| compound | space group | experimental value | functional | conduction-band effective mass [m_0] |
|---|---|---|---|---|
| 3R-gallium selenide | - | GaSe (hexagonal, P63/mmc): electron mass 0.5 m_e (in the basal plane) | r2SCAN+D4 | 0.21 |
| trigonal caesium oxide (Cs2O) | P-3m1 | - | r2SCAN+rVV10 | 0.40 |